Be4B [P4/nmm], neutral Be vacancy (11-fold site), 40-atom cell, B-rich by DFT-PBEsol (remark: doubtful) -> formation energy E_f 1.05 eV
MgRhCuSn [F-43m] by DFT-r2SCAN -> E_form -0.32 eV per atom